Calculated properties

With r2SCAN-D4//ωB97X-D3(BJ), we obtain for the gas-phase silylation WH2Cp2 + SiH4 → WH2(SiH3)Cp + CpH (remark: not checked against measurements; a ground state's spin is unsure; strong spin-orbit coupling is left out) a ΔrH(298 K) of 294.6 kJ/mol.

Calculations on the [Co(C₃H₂O₄)(H₂O)₄]⁺(aq)/[Co(C₃H₂O₄)(H₂O)₄](aq) half-cell (ligand, in any protonation state: malonate) with PBE0-D3(BJ)/SMD//B3LYP-D4 with 12 explicit outer waters (remark: the method's mean absolute error on like measurements is 0.19 V; a structure keeps a stray imaginary mode) yield a standard electrode potential relative to the standard hydrogen electrode (SHE) of 1.53 V.

Calculations on the reaction MoO(Cp)* → Mo(Cp)* + O* on Mo(110) with RPBE//rev-vdW-DF2 (remark: the barrier may be too low, as DFT didn't follow the whole path) yield a forward barrier Ea,fwd, referenced to the adsorbed reactant of 0.68 eV.

With r2SCAN+rVV10, we obtain for tetragonal Hf₀.₅Zr₀.₅O₂:Ge (P42/nmc, Ge at 6.25% of cations) (epitaxially strained to the (111) plane of the polar phase at +2% biaxial strain, in its own lowest-energy orientation, single Hf₁₅Zr₁₅Ge₂O₆₄ SQS) (remark: not checked against measurements; the tetragonal cell is distorted, and is tetragonal only on average) a minimum pseudocubic lattice parameter of 5.059 angstrom, a pseudocubic lattice parameter bpc, with apc ≤ bpc ≤ cpc of 5.118 angstrom and a long-axis lattice parameter of the pseudocubic cell of 5.234 angstrom.